Computed values

r²SCAN+rVV10 gives the (100) surface of CoCu4Al5 (space group C2/m) (20.0 Å film) a workfunction of 4.2 eV.
DFT-PBEsol gives a film with its surfaces parallel to the (100) planes of scandium nickel carbide ScNiC2 (about 8 Å thick, with cobalt in place of the outermost nickel) a workfunction of 3.9 eV.
DFT-r2SCAN predicts that a film with its surfaces parallel to the (010) planes of TiNiCu2 intermetallic (thickness t ≈ 8 Å (ordered-cell indices), Pt substitution at the outermost Cu sites) (remark: doubtful: the cells may differ in a second way, such as a distortion that only some of them made, so their differences needn't come from the stated change) has a workfunction of 4.7 eV.
DFT-HSE06 predicts that a film with its surfaces parallel to the (0001) planes of calcium metal (about 13 Å thick, with cadmium in place of the outermost calcium) has a workfunction of 3.4 eV.
DFT-PBEsol predicts that the (10-10) surface of SrPdIn (space group P-62m) (6.5 Å film) has a workfunction of 2.7 eV.
DFT (LDA) gives the (100) surface of CaScTaIr2 (space group I-4m2) (8.7 Å film) a workfunction of 3.7 eV.
DFT-PBEsol gives the (101) facet of Ti5Ga3 intermetallic (space group I4/mcm) (slab thickness = 6.6 Å) a workfunction of 3.9 eV.
DFT-r2SCAN predicts that a neutral vacancy on the Se sublattice (next to 2 Hf and 1 Ti) in a sheet of hafnium titanium vanadium selenide HfTiVSe6 (27 atoms/cell) (remark: doubtful) has a workfunction of 5.6 eV.
DFT-PBEsol predicts that a film with its surfaces parallel to the (100) planes of hafnium silicide Hf3Si (about 11 Å thick, with manganese in place of the outermost hafnium) has a workfunction of 4.0 eV.
DFT-HSE06 predicts that the (10-11) facet of IrCo intermetallic (space group R-3m) (slab thickness = 9.1 Å) (remark: doubtful: the cells may differ in a second way, such as a distortion that only some of them made, so their differences needn't come from the stated change) has a workfunction of 5.0 eV.
DFT-HSE06 gives a film with its surfaces parallel to the (101) planes of CoAu5 intermetallic (t_film ≈ 11 Å, surface ∥ parent {331}_cubic) a workfunction of 4.9 eV.
DFT (LDA) predicts that the (0001) facet of Mg4PdAu2 intermetallic (space group R-3m) (slab thickness = 14.6 Å) has a workfunction of 3.7 eV.
DFT-r2SCAN predicts that the (100) surface of Cs2TcBr4I2 (space group I4/mmm) (15.5 Å film) has a workfunction of 5.6 eV.
DFT-r2SCAN gives the (110) facet of calcium aluminum germanide Ca3Al2Ge4 (space group C2/m) (slab thickness = 15.4 Å) a workfunction of 3.4 eV.
HISS predicts that the (10-10) facet of BaMgAu2Zn2 intermetallic (space group P-3m1) (slab thickness = 3.9 Å) (remark: doubtful) has a workfunction of 4.0 eV.
DFT-r2SCAN gives the (100) surface of Ca4YSe5 (space group I4/m) (9.2 Å film) a workfunction of 2.2 eV.
r²SCAN-L predicts that the (101) facet of WMoPd4 intermetallic (space group P4/mmm) (slab thickness = 10.6 Å) has a workfunction of 4.5 eV.
DFT-r2SCAN predicts that the (010) facet of PtCu2Al intermetallic (space group C2/m) (slab thickness = 6.9 Å) has a workfunction of 4.4 eV.
HSE03 gives the (110) facet of Ca2PtAu intermetallic (space group P4/mmm) (slab thickness = 9.9 Å) a workfunction of 2.9 eV.
DFT-HSE06 predicts that the (001) surface of ReSeTe (space group F-43m) (15.3 Å film) has a workfunction of 4.7 eV.
DFT-r2SCAN predicts that a (101) film of BaMgAu (about 12 Å thick (on the ordered crystal's own axes)) has a workfunction of 3.4 eV.
DFT-PBEsol gives a film with its surfaces parallel to the (11-20) planes of SrAu2AgAl2 intermetallic (~9 Å thick) a workfunction of 4.1 eV.
SCAN gives a 2D sheet of titanium molybdenum sulfide Ti2MoS6 (remark: doubtful) a workfunction of 6.1 eV.
DFT-PBEsol gives the (010) surface of Hf2CuGe (space group P21/m) (11.2 Å film) a workfunction of 3.9 eV.